First-principles data

At the BEEF-vdW level, Zr3Hf2N4(10-10) in #164 (8.3 Å thick film) shows a density of states within about 0.2 eV of the Fermi energy of 0.571 states/eV per atom. According to DFT (PBEsol), Fe substituting for Pd in TiPdNi4 in F-43m (1 in 4) has a density of states within about 0.4 eV of the Fermi energy of 1.100 states/eV per atom, a spin polarization around the Fermi energy of -20.52 %, a cell spin magnetic moment of 5.042 μB and a largest atomic spin magnetic moment of 3.040 μB. At the DFT (PBEsol) level, Cu3PtCo3(11-20) in #160 (6.4 Å thick film) shows a magnetization M of 0.80 μB per atom. At the BEEF-vdW level, neutral interstitial N in Al8CaSr3 in #156 (36-atom supercell) shows a density of states within about 0.4 eV of the Fermi energy of 0.471 states/eV per atom. According to DFT (PBEsol), Rb substituting for Ba in BaMgSiS4 in P21/m (1 in 4) has a calculated largest spacing between adjacent energy levels near the Fermi level of 2.515 eV and a calculated energy separation between the highest filled and lowest empty states of 0.000 eV. At the PBEsol+DMFT level, MoW2 in #139 shows a maximum dynamically screened moment of a d shell in the paramagnetic state of 0.056 μB, a largest instantaneous d-shell moment m_inst of 1.715 μB and a m*/m_band of 1.031. According to DFT (r2SCAN), Zr4HfTaMo2C8 in C2/m has a density of states within about 0.4 eV of the Fermi energy of 0.327 states/eV per atom and a formation energy referenced to the P2/m phases of Zr2TaMoC4 and Zr2HfMoC4 of -1.345 meV per atom. At the TASK level, MoHfSi(10-10) in #189 (6.1 Å thick film) shows a calculated E_gap of 0.00 eV. According to DFT (r2SCAN), Nb4BC in Fdd2 has an E_form of -0.47 eV/atom. According to hybrid DFT (HSE06), a neutral Nb monovacancy (site 3 of 3) in RuNb7 in #139 (32-atom supercell) has a density of states within about 0.4 eV of the Fermi energy of 0.782 states/eV per atom. At the DFT (r2SCAN) level, TiScN in #62 shows an E_form of -1.38 eV/atom. According to DFT (PBEsol), CoGeTe(001) in #61 (5.5 Å thick film) has a surface energy σ of 0.91 J/m^2.